Q: What does HSE06-D3(BJ)//r2SCAN+rVV10 give for the reaction O-H* + WF6 → O-WF5* + HF (first ligand exchange) on α-quartz SiO2(0001) with 9.7 geminal silanols per nm² (A_cell = 1.44 nm²) (remark: not checked against measurements)?
A: The E(pre-reaction complex) − E(surface) − E(gas-phase reactant) is -0.32 eV, the overall reaction energy ΔE (isolated reactants → isolated products) is 0.24 eV, the overall reaction energy at the most favourable site found (isolated reactants → isolated products) is 0.22 eV, the E(adsorbed products before desorption) − E(separated reactants) is 0.52 eV and the desorption energy E_des of the gaseous product is -0.28 eV.